DFT results

According to r²SCAN+rVV10, InScTe2(0001) (R-3m) has a surface energy γ of 0.28 J m-2.